First-principles data

| crystal | symmetry | functional | bulk modulus [GPa] |
|---|---|---|---|
| TaZrBa2O6 | Fm-3m, #225 | r²SCAN | 177 |
| Si4B2O11 | C2/m, #12 | r2SCAN+rVV10 | 41 |